DFT results

A lithium atom occupying a copper lattice site in YScAgCu (space group P4mm, no. 99) (substituted fraction x = 1/8) was studied in LDA (remark: doubtful: it includes the strain energy of another functional's geometry), where its substitution energy E_sub equals 0.71 eV.

A platinum atom occupying a tungsten lattice site in BaWO4 (space group C2/c, no. 15) (substituted fraction x = 1/4) was studied in optB88-vdW (remark: doubtful: it includes the strain energy of another functional's geometry), where its substitution energy E_sub equals 10.61 eV.

Si substituting for Sn in SnS2 (space group I41/amd) (1 in 8) was studied in LAK (remark: doubtful: it includes the strain energy of another functional's geometry), where its substitution energy E_sub equals 0.23 eV.

Within PBEsol, a lead atom occupying a copper lattice site in T′-La2CuO4 (space group I4/mmm, no. 139) (substituted fraction x = 1/5) is found to have a substitution energy E_sub of -0.17 eV.

Within SevenNet-l3i5 (machine-learned potential), Ca substituting for La in LaRuCo2 (space group R3m) (1 in 8) is found to have a substitution energy E_sub of 0.69 eV.

Within LDA, a cobalt atom occupying an iridium lattice site in Ti2Ir2Au (space group P4/mbm, no. 127) (substituted fraction x = 1/12) (remark: doubtful: it includes the strain energy of another functional's geometry) is found to have a substitution energy E_sub of 0.64 eV.

A sulfur atom occupying an oxygen lattice site in cubic antiperovskite Ba3SnO (substituted fraction x = 1/8) was studied in r²SCAN+rVV10, where its substitution energy E_sub equals 2.15 eV.

A cadmium atom occupying a silver lattice site (next to 6 Ag and 6 Pt) in Pt2Ag3 (space group R-3m, no. 166) (substituted fraction x = 1/21) was studied in MACE-MPA-0 (machine-learned potential), where its substitution energy E_sub equals -0.51 eV.